Computed values

amorphous Ga-Zn oxide (Ga:Zn = 5:1), Ga atom (bonded to 4 O at 1.80 to 1.87 Å) (the higher in coupling of 2 such), defect-free, quenched sample 3 | r²SCAN (remark: such values missed their lab check; a learned potential made the glass) | ⁷¹Ga C_Q: 18.8 MHz | asymmetry ηQ of the quadrupole coupling tensor: 0.14